Task: estimate the r2SCAN+rVV10 result for the reaction Se-Se + H2O → Se-OH + H-Se of one molecule with one Se-Se bond in As2Se3 (amorphous) (at one 2.31 Å bond picked as typical, with the attacked Se bonded to 1 Se and 1 As, and the leaving Se to 1 Se and 1 As at an angle of 103° to the bond, with the molecule beside it, before it reacts) (remark: a learned potential made the glass).
Answer: q_Bader(attacked Se) -0.20 e, QTAIM charge of the leaving Se atom -0.14 e, Bader charge of the oxygen from the molecule -1.30 e and Bader effective charge of the H atom that undergoes transfer 0.62 e